Computed values

r²SCAN on HSE06 geometries predicts that a Fe-for-Hf substitution in hafnium silicate (I4$_{1}$/amd) (charge +1, spin 7/2, about C1 symmetry, nucleus: Si with 4 O at 1.60 to 1.66 Å, 3.32 Å from the atom with the most spin) (remark: the isotropic part lacks core polarization) has an isotropic ²⁹Si hyperfine parameter A$_{iso}$ of 5.65 MHz and an axial spin-dipolar term b of the ²⁹Si A-tensor (A∥ = a$_{iso}$ + 2b) of -0.32 MHz.
DD-PBE0 on HSE06 geometries predicts that Hf on Si's site next to Mg on Si's site in alpha-quartz SiO2 (P3221) (charge -1, spin 1/2, about C1 symmetry, nucleus: Si with 4 O at 1.61 to 1.62 Å, 3.14 Å from the atom with the most spin) (remark: HSE06, which gave the structure, may spread the hole too far; the isotropic part lacks core polarization) has an isotropic ²⁹Si hyperfine parameter A$_{iso}$ of 0.29 MHz and an axial spin-dipolar term b of the ²⁹Si A-tensor (A∥ = a$_{iso}$ + 2b) of -0.46 MHz.
DD-PBE0 on HSE06 geometries predicts that a complex of a Mg-for-Si substitution and a C interstitial in 4H-silicon carbide (P6$_{3}$mc) (4H polytype, charge +1, spin 1/2, on the quasi-cubic site of Si, about Cs symmetry, nucleus: Si with 4 C at 1.87 to 1.95 Å, 3.04 Å from the atom with the most spin, mean of 2 alike) (remark: the isotropic part lacks core polarization) has an isotropic ²⁹Si hyperfine parameter A$_{iso}$ of -12.0 MHz and an axial spin-dipolar term b of the ²⁹Si A-tensor (A∥ = a$_{iso}$ + 2b) of -2.18 MHz.
HSE predicts that a complex of an Au substitutional and a Ga substitutional in diamond cubic silicon (charge -1, spin 1/2, about Cs symmetry, nucleus: Si with 4 Si at 2.35 to 2.37 Å, 2.36 Å from the atom with the most spin, mean of 2 alike) (remark: the isotropic part lacks core polarization) has an isotropic ²⁹Si hyperfine parameter A$_{iso}$ of -17.3 MHz and an axial spin-dipolar term b of the ²⁹Si A-tensor (A∥ = a$_{iso}$ + 2b) of -3.84 MHz.
HSE gives vanadium (V, which isn't a vacancy) on Si's site in β-Si3N4 (P63/m) (charge -1, spin 1, about Cs symmetry, nucleus: Si with 4 N at 1.68 to 1.75 Å, 2.95 Å from the atom with the most spin) (remark: the isotropic part lacks core polarization) an isotropic ²⁹Si hyperfine parameter A$_{iso}$ of -12.2 MHz and an axial spin-dipolar term b of the ²⁹Si A-tensor (A∥ = a$_{iso}$ + 2b) of -0.79 MHz.
PBEsol on HSE06 geometries gives Ni on Si's site in zinc-blende SiGe (F-43m) (an ordered alloy, charge -1, spin 1/2, about Cs symmetry, nucleus: Si with 4 Ge at 2.40 to 2.43 Å, 3.96 Å from the atom with the most spin, mean of 2 alike) (remark: not the lowest state that a search found; not HSE06's ground state; the isotropic part lacks core polarization) an isotropic ²⁹Si hyperfine parameter A$_{iso}$ of 1.72 MHz and an axial spin-dipolar term b of the ²⁹Si A-tensor (A∥ = a$_{iso}$ + 2b) of 0.36 MHz.
r²SCAN on HSE06 geometries predicts that a complex of a B-for-Si substitution and a F-for-O substitution in sinoite (disilicon dinitride oxide) (charge -1, spin 1/2, about C1 symmetry, nucleus: Si with 1 O at 1.63 Å and 3 N at 1.69 to 1.75 Å, 3.26 Å from the atom with the most spin) (remark: this charge is never the stable one; the isotropic part lacks core polarization) has an isotropic ²⁹Si hyperfine parameter A$_{iso}$ of -61.0 MHz and an axial spin-dipolar term b of the ²⁹Si A-tensor (A∥ = a$_{iso}$ + 2b) of -3.97 MHz.
DD-PBE0 on HSE06 geometries predicts that a complex of a N-for-O substitution and a N-for-O substitution in zircon (ZrSiO$_{4}$) (charge +1, spin 1/2, about C1 symmetry, nucleus: Si with 3 O at 1.62 Å and 1 N at 1.77 Å, 2.57 Å from the atom with the most spin) (remark: a lower, rearranged state exists; the isotropic part lacks core polarization) has an isotropic ²⁹Si hyperfine parameter A$_{iso}$ of -65.0 MHz and an axial spin-dipolar term b of the ²⁹Si A-tensor (A∥ = a$_{iso}$ + 2b) of -6.88 MHz.